LaAl [Pbcm, no. 57]
functional: r²SCAN
bulk resistivity times mean free path along the axis where the product is largest: 73.7 ×10⁻¹⁶ Ω m²

rubidium hexafluorotitanate(IV) [P63mc, no. 186]
functional: r²SCAN
stiffness coefficient c11: 42.6 GPa
stiffness coefficient c12: 17.2 GPa
stiffness coefficient c13: 16.7 GPa
stiffness coefficient c33: 35.9 GPa
stiffness coefficient c44: 12.1 GPa

CaCo2Ga [R-3m, no. 166]
functional: r²SCAN
reflectance dip wavelength: 480 nm
minimum reflectance of the dip: 44 %

MnSc2NpO8 [Cmmm]
functional: r2SCAN+U
average Bader charge of Mn: 2.05 e
average Bader charge of Sc: 2.12 e
average Bader charge of Np: 2.86 e
average Bader charge of O: -1.15 e